First-principles data

## bare Cu(111), reaction [I]* + Hf(NMe2)4 → NMe2* + [I]Hf(NMe2)3 (Hf(NMe2)4 = tetrakis(dimethylamido)hafnium) at a full inhibitor layer of iodoethane (bound by EtI → C2H5* + I*; 2.7 per nm²), less one molecule per cell,, 1.48 nm² cell, gas at 10 Pa
transition-state theory on r²SCAN+rVV10 results
remark: not checked against measurements; with estimated vibrations
log10 of the prefactor of the reaction from the adsorbed state in s⁻¹ (250 °C): 9.9
log10 of the rate constant of the reaction from the adsorbed state in s⁻¹ (250 °C): -2.5

## amorphous HfO₂ with 6.7 OH/nm², reaction O-H* + Hf(NMe2)4 → O-Hf(NMe2)3* + HNMe2 (Hf(NMe2)4 = tetrakis(dimethylamido)hafnium) at a full inhibitor layer of benzenethiol (bound by PhSH + OH* → C6H5S* + H2O; 4.2 per nm²), in-plane cell area 1.19 nm², pressure of the gas 10 Pa
transition-state theory on r²SCAN+rVV10 results
remark: not checked against measurements; from a constrained structure, not a true saddle; one patch of a glass that a learned potential made; with estimated vibrations
log10 of the prefactor of the reaction from the adsorbed state in s⁻¹ (250 °C): 9.9
log10 of the rate constant of the reaction from the adsorbed state in s⁻¹ (250 °C): -19.1

## TiN(100) (clean surface), reaction thiophene → C4H3S* + H* (by C-H scission, with the H going to the surface's N), in-plane cell area 1.16 nm², pressure of the gas 10 Pa
transition-state theory on r²SCAN+rVV10 results
remark: this method missed its lab check on sticking probabilities; its electronic state is in doubt; with estimated vibrations
log10 of the prefactor of the reaction from the adsorbed state in s⁻¹ (250 °C): 13.7
log10 of the rate constant of the reaction from the adsorbed state in s⁻¹ (250 °C): -1.8

## H-terminated Si(110) (one H per top-layer Si atom), reaction Si-H* + Si2H6 → Si-SiH2(SiH3)* + H2, in-plane cell area 1.25 nm², pressure of the gas 10 Pa
transition-state theory on r²SCAN+rVV10 results
remark: this method missed its lab check on sticking probabilities; with estimated vibrations
log10 of the prefactor of the reaction from the adsorbed state in s⁻¹ (250 °C): 12.0
log10 of the rate constant of the reaction from the adsorbed state in s⁻¹ (250 °C): -11.8

## amorphous SiO2 with 4.1 OH per nm², reaction O-H* + AlMe2(OiPr) → O-AlMe(OiPr)* + CH4 (AlMe2(OiPr) = isopropoxodimethylaluminium), 1.45 nm² cell, gas at 10 Pa
transition-state theory on r²SCAN+rVV10 results
remark: this method missed its lab check on sticking probabilities; one patch of a glass that a learned potential made; the adsorbed and transition states count from slightly different forms of the surface; the slab has a lower form; with estimated vibrations
log10 of the prefactor of the reaction from the adsorbed state in s⁻¹ (250 °C): 13.1
log10 of the rate constant of the reaction from the adsorbed state in s⁻¹ (250 °C): 6.9

## bare (110) face of tungsten, reaction [C5H4N]* + Hf(MeCp)2Me(OMe) → Me* + [C5H4N]Hf(MeCp)2(OMe)* (Hf(MeCp)2Me(OMe) = methoxo(methyl)bis(methylcyclopentadienyl)hafnium) at a full inhibitor layer of pyridine (bound by pyridine → C5H4N* + ½ H2; 4.7 per nm²), less one molecule per cell,, in-plane cell area 1.48 nm², pressure of the gas 10 Pa
transition-state theory on r²SCAN+rVV10 results
remark: not checked against measurements; from a constrained structure, not a true saddle; the top may be a constrained point on the way into the layer; with estimated vibrations
log10 of the prefactor of the reaction from the adsorbed state in s⁻¹ (250 °C): 9.7
log10 of the rate constant of the reaction from the adsorbed state in s⁻¹ (250 °C): 2.8

## amorphous Al₂O₃ with 7.2 OH/nm², reaction O-[C3H9Si]* + MoCl5 → O-MoCl4* + [C3H9Si]Cl at a full inhibitor layer of (dimethylamino)trimethylsilane (bound by SiMe3(NMe2) + H* → SiC3H9* + C2H7N; 2.7 per nm²), less one molecule per cell,, in-plane cell area 1.11 nm², pressure of the gas 10 Pa
transition-state theory on r²SCAN+rVV10 results
remark: not checked against measurements; one patch of a glass that a learned potential made; the slab has a lower form; with estimated vibrations
log10 of the prefactor of the reaction from the adsorbed state in s⁻¹ (400 °C): 13.2
log10 of the rate constant of the reaction from the adsorbed state in s⁻¹ (400 °C): 0.7

## bare (0001) face of ruthenium, reaction Ti(NMe2)4 → Ti(NMe2)3* + NMe2* (Ti(NMe2)4 = tetrakis(dimethylamido)titanium) at a full inhibitor layer of butanethiol (bound by BuSH → C4H9S* + ½ H2; 5.7 per nm²), less one molecule per cell,, in-plane cell area 1.57 nm², pressure of the gas 10 Pa
transition-state theory on r²SCAN+rVV10 results
remark: not checked against measurements; from a constrained structure, not a true saddle; with estimated vibrations
log10 of the prefactor of the reaction from the adsorbed state in s⁻¹ (250 °C): 8.1
log10 of the rate constant of the reaction from the adsorbed state in s⁻¹ (250 °C): -40.0

## bare (110) face of molybdenum, reaction Mo(CO)6 → Mo(CO)5* + CO* at a full inhibitor layer of butanal (bound by butanal → C4H7O* + ½ H2; 5.9 per nm²), in-plane cell area 1.54 nm², pressure of the gas 10 Pa
transition-state theory on r²SCAN+rVV10 results
remark: not checked against measurements; from a constrained structure, not a true saddle; with estimated vibrations
log10 of the prefactor of the reaction from the adsorbed state in s⁻¹ (250 °C): 9.0
log10 of the rate constant of the reaction from the adsorbed state in s⁻¹ (250 °C): -36.3

## amorphous Si3N4 with 4.3 NH2 and 4.3 NH per nm², reaction [C11H19O2]* + HfCl4 → Cl* + [C11H19O2]HfCl3 at a full inhibitor layer of 2,2,6,6-tetramethyl-3,5-heptanedione (enol) (bound by Hthd + NH2* → C11H19O2* + NH3; 1.7 per nm²), 1.16 nm² cell, gas at 10 Pa
transition-state theory on r²SCAN+rVV10 results
remark: not checked against measurements; from a constrained structure, not a true saddle; its edge-sharing tetrahedra may be unusually reactive; one patch of a glass that a learned potential made; the slab has a lower form; with estimated vibrations
log10 of the prefactor of the reaction from the adsorbed state in s⁻¹ (250 °C): 10.8
log10 of the rate constant of the reaction from the adsorbed state in s⁻¹ (250 °C): -18.3

## bare (0001) face of cobalt, reaction Hf(NMe2)4 → Hf(NMe2)3* + NMe2* (Hf(NMe2)4 = tetrakis(dimethylamido)hafnium) at a full inhibitor layer of acetylacetone (enol) (bound by Hacac → C5H7O2* + ½ H2; 2.7 per nm²), less one molecule per cell,, in-plane cell area 1.47 nm², pressure of the gas 10 Pa
transition-state theory on r²SCAN+rVV10 results
remark: not checked against measurements; an unconfirmed saddle; the inhibitors move aside, over an unknown barrier; with estimated vibrations
log10 of the prefactor of the reaction from the adsorbed state in s⁻¹ (250 °C): 13.1
log10 of the rate constant of the reaction from the adsorbed state in s⁻¹ (250 °C): 10.0

## NH₂/OH/NH-terminated amorphous Si₂N₂O (1.7, 3.4 and 3.4 groups/nm², respectively), reaction N-H* + Si3H8 → N-SiH2(SiH3)* + SiH4, in-plane cell area 1.18 nm², pressure of the gas 10 Pa
transition-state theory on r²SCAN+rVV10 results
remark: this method missed its lab check on sticking probabilities; its edge-sharing tetrahedra may be unusually reactive; one patch of a glass that a learned potential made; the slab has a lower form; with estimated vibrations
log10 of the prefactor of the reaction from the adsorbed state in s⁻¹ (250 °C): 11.9
log10 of the rate constant of the reaction from the adsorbed state in s⁻¹ (250 °C): -4.3

## pristine C54-TiSi₂(001), reaction MoCl5 → MoCl4* + Cl* at a full inhibitor layer of aniline (bound by aniline → C6H6N* + H*; 4.5 per nm²), in-plane cell area 1.57 nm², pressure of the gas 10 Pa
transition-state theory on r²SCAN+rVV10 results
remark: not checked against measurements; from a constrained structure, not a true saddle; other bonds change too; the adsorbed precursor is ionized, so this holds only at about one per cell; the inhibitors move aside, over an unknown barrier; the slab has a lower form; the top may be a constrained point on the way into the layer; with estimated vibrations
log10 of the prefactor of the reaction from the adsorbed state in s⁻¹ (400 °C): 12.6
log10 of the rate constant of the reaction from the adsorbed state in s⁻¹ (400 °C): -5.6